TS-1 of the aqueous Sn–N bond cleavage of SnF3–NHSn(OH)3 (cluster representing an oxidised SnN_x surface) by HF, 3 further explicit waters, etchant at 1 mol/L, a path on which the metal first binds the new group; at this point: Sn-F forms and 2 H transfers | B3LYP-D4/C-PCM | distance between the central Sn and the leaving N 2.158 Å | absolute value of the imaginary frequency 59 cm⁻¹ | bond-forming Sn–F distance 3.316 Å | angle between the incoming and leaving groups at the reaction center 86 deg
transition state in the aqueous cleavage of the Sn-N bond of SnF3-NHSn(OH)3 (a cluster model of the oxidised surface of a nitride of Sn) by water, 3 further explicit waters, in pure water, hydrolysis; at this point: Sn-N breaks | B3LYP-D4/C-PCM | distance between the central Sn and the leaving N 3.207 Å | absolute value of the imaginary frequency 112 cm⁻¹